First-principles data

According to PBE, trigonal yttrium lutetium scandium oxide Y2LuScO6 [P3m1] (biaxial ε∥ = -0.75%, (0001) plane) has an E_strain of 1.389 meV atom⁻¹ and a mean in-plane stress σ∥ (positive = tensile) of -2.180 GPa.

According to PBEsol, RuFe3Pb4 [R3] (on the lattice of RuFe3Sn4) (remark: doubtful) has a net spin moment of 0.62 μ_B/atom.